First-principles data

With r2SCAN, we obtain for Ba2Sr3Au2 (space group C2/m) a B0 of 17 GPa.

Calculations on Ba3InB9O18 (space group P63/m, No. 176) with r2SCAN yield a B0 of 63 GPa.

With r2SCAN+rVV10, we obtain for MgInSb (space group Pnma) a B0 of 36 GPa.

Calculations on yttrium silver silicide (Y5AgSi2) (space group I4/mcm, No. 140) with r2SCAN yield a B0 of 66 GPa.

Calculations on Cu3Cr4(PO4)6 (space group P-1, No. 2) with r2SCAN+U yield a B0 of 146 GPa.

Calculations on M'-ytterbium tantalate with r2SCAN yield a B0 of 156 GPa.

Calculations on ordered LaMg0.8Zn0.2 (space group P4/mmm, No. 123) with r2SCAN yield a B0 of 36 GPa.

Calculations on SrNi2(PO4)2 (space group R-3) with r2SCAN+U yield a B0 of 83 GPa.

Calculations on intermetallic SrLaPd (space group Cmcm, No. 63) with r2SCAN+rVV10 yield a B0 of 30 GPa.

With r2SCAN, we obtain for intermetallic TaCoNiRh (space group Pmmm, No. 47) a B0 of 252 GPa.

With r2SCAN, we obtain for CaZnSiO4·H2O (space group Cc) a B0 of 97 GPa.

Calculations on intermetallic Ag4Au4Al (space group I4/mmm, No. 139) with r2SCAN yield a B0 of 127 GPa.